Simulation summary

rVV10 run on C4H10N2O4 in P212121, under an applied pressure of 8 GPa (remark: without LO-TO splitting) finished: highest Γ-point phonon frequency = 3454 cm^-1